Au5Sn [R32], Co substituting for Sn, 1 in 4 / rev-vdW-DF2 / spin polarisation near the Fermi level -25.67 % / net spin moment of the cell 1.985 μB / largest spin moment on one atom 1.856 μB